First-principles data

Formula & Space group & Case & Functional & Remark & Result \\
\hline
InAlAs2 & P-3m1 & Be substituting for Al, 1 in 9 & DFT-r2SCAN & doubtful & density of states within about 0.4 eV of the Fermi level 0.351 states/eV per atom \\
NbZn3 & - & (111) thin film, ~9 Å thick, outermost Zn replaced by Ag & DFT-PBE & - & density of states within about 0.2 eV of the Fermi level 0.821 states/eV per atom \\
α-Ge3N4 & - & point defect O_N (site 4 of 4), 1/16 substitution & DFT-PBE & - & calculated widest gap near the Fermi level 1.507 eV; calculated gap between filled and empty levels 0.000 eV \\
K2Au2GeSe4 & Fddd & (010) surface plane, 10.5 Å thick film & DFT-PBE & - & calculated smallest direct gap 1.564 eV \\
Mg8S4Se3Te & P3m1 & point defect S_i^0, periodic cell with 48 atoms & DFT-r2SCAN & - & largest shift of a host atom 1.161 Å \\
CaBe2Ge2-type ThNi2P2 & - & - & r2SCAN+rVV10 & - & density of states within about 0.4 eV of the Fermi level 0.390 states/eV per atom \\
omeiite (OsAs2) & - & point defect Ge_As, 1/16 substitution & DFT-PBEsol & - & substitution energy 0.86 eV \\
SiSn & P63/mmc & (11-20) surface, 3.8 Å film & DFT-PBEsol & - & mean distance to the nearest neighbour 2.727 Å; distance between the film's outermost nuclei 2.556 Å; shortest distance between two atoms 2.727 Å \\